GaCd2AgSe2S2 [#42] was studied in HISS (remark: doubtful: it includes the strain energy of another functional's geometry), where its formation energy referenced to the I-42m phases of AgCd2GaS4 and AgCd2GaSe4 equals 6.499 meV atom⁻¹.